First-principles data

ScAuGe in P63mc (-3% biaxial strain in the (0001) plane) was studied in PET-OMat-S (machine-learned potential), where its strain energy equals 28.10 meV atom⁻¹ and its average in-plane stress (tensile positive) equals -8.193 GPa.
Within r²SCAN, rock-salt LiCl (ε$_{biax}$ = -1.5% in the (110) plane) is found to have a strain energy of 1.984 meV atom⁻¹ and an average in-plane stress (tensile positive) of -1.239 GPa.
Within PBEsol, rhombohedral BaTiO$_{3}$ in R3m, no. 160 (under uniaxial strain of +3% in the [0001] direction, other dimensions fixed) is found to have a strain energy of 7.611 meV atom⁻¹ and a uniaxial stress (tension positive) of 6.445 GPa.
Within MACE-MPA-0 (machine-learned potential), Au (under biaxial strain of +3% in the (110) plane, other dimensions fixed) is found to have a strain energy of 25.57 meV atom⁻¹ and an average in-plane stress (tensile positive) of 6.893 GPa.
zinc-blende AlP in F$\bar{4}$3m, no. 216 (+0.75% [001]/[110] shear strain) was studied in r²SCAN, where its strain energy equals 0.196 meV atom⁻¹ and its tangential stress equals 0.500 GPa.
NaCl (ε$_{biax}$ = +1.5% in the (001) plane) was studied in r²SCAN, where its strain energy equals 1.264 meV atom⁻¹ and its average in-plane stress (tensile positive) equals 0.948 GPa.
ZrO$_{2}$ in P4$_{2}$/nmc, no. 137 (ε$_{biax}$ = +2% in the (001) plane) was studied in rigid-ion Morse (force field) (remark: doubtful), where its strain energy equals 19.65 meV atom⁻¹ and its average in-plane stress (tensile positive) equals 13.80 GPa.
cubic SrF$_{2}$ in Fm$\bar{3}$m, no. 225 (ε$_{biax}$ = -3.6% in the (001) plane) was studied in PBEsol, where its strain energy equals 19.86 meV atom⁻¹ and its average in-plane stress (tensile positive) equals -5.337 GPa.
delafossite CuAlO$_{2}$ in R$\bar{3}$m, no. 166 (under uniaxial strain of -0.75% in the [11$\bar{2}$0] direction) was studied in PET-OMAD-S (machine-learned potential), where its strain energy equals 0.466 meV atom⁻¹ and its uniaxial stress (tension positive) equals -2.021 GPa.
Mo (+1.5% [001]/[110] shear strain) was studied in PET-OMat-S (machine-learned potential), where its strain energy equals 1.023 meV atom⁻¹ and its tangential stress equals 1.387 GPa.
Within non-SCC DFTB (tight binding), beta-cristobalite SiO$_{2}$ in I$\bar{4}$2d, no. 122 (ε$_{biax}$ = +1.5% in the (001) plane) is found to have a strain energy of 0.782 meV atom⁻¹ and an average in-plane stress (tensile positive) of 0.593 GPa.
Within CHGNet 0.3.0+D3(BJ) (machine-learned potential), BaAlGeH in P3m1 (+1% biaxial strain in the (0001) plane) is found to have a strain energy of 0.948 meV atom⁻¹ and an average in-plane stress (tensile positive) of 0.687 GPa.